We ran r2SCAN on orthorhombic Zr2CuAl (Amm2, #38) and found that its ε″ (interband, 3 eV) is 11 and its ε″ (interband, 5 eV) is 6.6.
When monoclinic LaB3O6 (lanthanum metaborate) (C2/c, #15) is calculated with r2SCAN, the m_h at 2° to the (100) plane normal is 1.2 mₑ, the hole effective mass along the b axis is 7.8 mₑ and the hole effective mass at 2 degrees from the crystallographic c direction is 13 mₑ.
When monoclinic Cs2Tb6N2Te7 (C2/m, #12) is calculated with r2SCAN+rVV10, the electron occupation of the 5p subshell per cesium atom is 6.0, the centre of gravity of the occupied Cs 5p states with respect to the top of the valence band is -8.83 eV, the electron occupation of the 5d subshell per terbium atom is 1.8, the centre of gravity of the occupied Tb 5d states with respect to the top of the valence band is -2.52 eV, the electron occupation of the 2p subshell per nitrogen atom is 4.0 and the centre of gravity of the occupied N 2p states with respect to the top of the valence band is -2.23 eV.
We ran r2SCAN on tetragonal Ta3Mn (P4/mmm, #123) and found that its mean imaginary part of the interband dielectric function from 800 to 2500 nm is 27.
When triclinic TlPuO3(SeO3) (P1, #1) is calculated with r2SCAN, the electron DOS effective mass is 14 mₑ, the effective DOS N_c (T = 300 K) is 1.3e+21 per cm³, the splitting between the lowest CB and the next like-spin CB is 0.02 eV, the energy offset to the CBM of the other spin channel is 0.15 eV, the effective mass of a hole (m*_h) is 2.4 mₑ and the m_dh* is 3.1 mₑ.
We ran r2SCAN on monoclinic HfZr5N5 (C2/m, #12) and found that its maximum ρλ over the transport axes is 21.5 ×10⁻¹⁶ Ω m².
When trigonal K2Fe(AsO4)2 (P-3, #147) is calculated with r2SCAN+U, the energy above the convex hull is 83 meV/atom and the density is 3.37 g/cm3.
We ran r2SCAN on tetragonal LaNiSb (I41md, #109) and found that its unscreened free-carrier plasma energy ħω_p is 1.96 eV, its smallest principal Drude plasma energy ħω_p is 1.40 eV, its energy of the lowest plasmon mode is 13.33 eV, its solar absorptivity of the opaque material is 54 %, its luminous transmittance of a 10 nm thick film is 37 % and its hyperbolic window width is 0.00 eV.